Computed values

The (010) facet of cadmium telluride (CdTe) (space group No. 61) (d_slab = 4.6 Å) was studied in r²SCAN, where its EA equals 3.2 eV. Experimentally, CdTe (zinc blende, F-43m) has an electron affinity of 4.28 eV (300 K).
Within HSE, the (010) facet of alpha-lead dioxide (d_slab = 11.9 Å) is found to have an EA of 7.3 eV.
Within r²SCAN+rVV10+SOC, a two-dimensional (2D) nanosheet of TiPtSe4 (space group No. 12) (layer number N = 1) is found to have an EA of 4.8 eV.
Within HISS+SOC, the (010) facet of Ag2CdSiSeTe3 (space group No. 8) (d_slab = 4.4 Å) is found to have an EA of 3.1 eV.
Within TASK, the (11-20) surface of RbAlSbH (space group R3m) (17.5 Å film) is found to have an EA of 1.6 eV.
The (11-20) facet of CaZnPH (space group No. 186) (d_slab = 4.0 Å) was studied in HISS, where its EA equals 2.1 eV.
The (100) facet of Ag2GaBS4 (space group No. 82) (d_slab = 8.2 Å) was studied in r²SCAN, where its EA equals 4.0 eV.
Within HSE, the (100) facet of Na5InS4 (space group No. 11) (d_slab = 13.4 Å) is found to have an EA of 2.0 eV.